DFT results

Compound	Symmetry	Case	Functional	Volume [Å^3/atom]
MgHgSn2P4	I-4	-	LDA	25
HfZr$_2$SiC$_4$	P3m1, No. 156	-1.5% biaxial strain in the (11-20) plane	SevenNet-l3i5+D3(BJ) (machine-learned potential)	15
CsScCdCl$_6$	P312, No. 149	-	HSE06	34
SrAgZnGa	R3m	-	PBEsol	23